an O vacancy near the interface of HfO2 on Ga-terminated GaAs(001), 0.4 Å into the amorphous HfO2 from interface 2, the lower cation-terminated (001) face of GaAs against HfO2, at a site bonded to 2 Ga + 1 Hf / TASK (remark: one site in one model; shallow levels aren't counted) / q (E_VBM ≤ EF ≤ E_CBM, GaAs): 0.00 e